Computed values

We ran DFT-HSE06 on RhPt2Cu2Ni3 (space group #12) and found that its density of states within about 0.4 eV of the Fermi level is 0.703 states/eV per atom. We ran DFT-PBEsol on Ta3Ru (space group P4/mmm) and found that its density of states within about 0.4 eV of the Fermi level is 0.560 states/eV per atom. We ran rVV10 on As incorporated on the S sublattice (next to 3 W) in TaWS2Se2 (space group #160) (12.5% As doping) (remark: doubtful: the cells may differ in a second way, such as a distortion that only some of them made, so their differences needn't come from the stated change) and found that its density of states within about 0.4 eV of the Fermi level is 0.518 states/eV per atom. When a neutral Ti-site vacancy (next to 8 Ti) in Ti3Ir (space group #225) (supercell size: 32 atoms) is calculated with mBEEF, the density of states within about 0.4 eV of the Fermi level is 1.429 states/eV per atom. When Hf3TiBr10I2 (space group Cm) is calculated with DFT (LDA), the density of states within about 0.4 eV of the Fermi level is 0.372 states/eV per atom, the spin polarisation near the Fermi level is 44.38 % and the largest spin moment on one atom is 0.744 μB. When Cl incorporated on the C sublattice (next to 6 Zr) in Zr5TiC6 (space group #2) (1/18 substitution) is calculated with HISS, the density of states within about 0.4 eV of the Fermi level is 0.122 states/eV per atom. We ran PBEsol+U on Eu incorporated on the Sr sublattice in SrCuAl2 (space group #166) (1/8 substitution) and found that its density of states within about 0.4 eV of the Fermi level is 0.585 states/eV per atom, its spin polarisation near the Fermi level is -0.70 %, its net spin moment of the cell is 8.188 μB and its largest spin moment on one atom is 6.767 μB. When Ni3Cu3Al2 (space group R3m) is calculated with DFT (LDA), the density of states within about 0.4 eV of the Fermi level is 0.536 states/eV per atom. We ran HSE12s on Pd incorporated on the Pt sublattice in Hf5Co2Pt (space group #69) (1/4 substitution) and found that its density of states within about 0.4 eV of the Fermi level is 0.798 states/eV per atom. When La3Pt4Ge4 (space group #71) is calculated with r2SCAN+SOC, the density of states within about 0.4 eV of the Fermi level is 0.603 states/eV per atom. We ran GFN1-xTB (tight binding) on Zr2Se (space group P63/mmc) (remark: doubtful: it relaxed to a cell whose proportions differ from the given one's by over 8%) and found that its density of states within about 0.4 eV of the Fermi level is 4.254 states/eV per atom. We ran DFT-PBEsol on vanadium incorporated on the Al sublattice in B20 PtAl (space group #198) (1/32 substitution) and found that its density of states within about 0.4 eV of the Fermi level is 0.203 states/eV per atom.